r²SCAN predicts that a N-for-O substitution (N_O) in monoclinic ZrO2 in P2_1/c (on the O site with 3 Zr neighbours at a mean 2.09 Å, net spin 1 μB at charge +2 and 0 μB at charge +1, in a metastable form at charge +2) (remark: one charge is never the lowest (negative U); the host also self-traps holes; such energies were too low in their lab check) has a vertical photoionization energy (hole release from charge +2) of 2.17 eV.
HISS predicts that the vacancy–La complex (V_O–La_Zr) in hafnium zirconium oxide HfZrO4 in Pc (on the O site with 1 Hf + 2 Zr neighbours at a mean 2.11 Å, net spin 1 μB at charge +2 and 0 μB at charge +1) (remark: the host also self-traps holes; such values missed their lab check) has a vertical photoionization energy (hole release from charge +2) of 2.34 eV.
DD-r²SCAN predicts that a B interstitial defect (B_i) in α-quartz SiO2 (net spin 0 μB at charge +1 and 1 μB at charge 0, in a metastable form at charge 0) (remark: one charge is never the lowest (negative U); such values missed their lab check) has a vertical photoionization energy (electron release from charge 0) of 4.01 eV and a vertical emission energy if radiative (hole capture at charge 0) of 6.57 eV.
HISS gives C on O's site next to interstitial H in bixbyite In2O3 in Ia-3 (net spin 1 μB at charge +2 and 0 μB at charge +1) (remark: it has rearranged away from the named sites; one charge is never the lowest (negative U); such values missed their lab check) a vertical photoionization energy (electron release from charge +1) of 2.00 eV.